Computed values

| formula | case | method | Wiberg bond index of the Ge–H bond to the leaving group | IAO partial charge of the central Ge [e] | leaving-hydrogen IAO charge [e] | Ge-O Wiberg bond order (forming bond) |
|---|---|---|---|---|---|---|
| transition state in the aqueous oxidation of the Ge-H bond of GeH2(GeH3)-H (a cluster model of germanium) by ClO⁻ | 3 further explicit waters, etchant at 1 mol/L, one-step oxidation; at this point: Ge-O forms, H-O forms, Ge-H breaks and O-Cl breaks | ωB97M-V/SMD//B3LYP-D4 | 0.63 | 0.28 | 0.06 | 0.14 |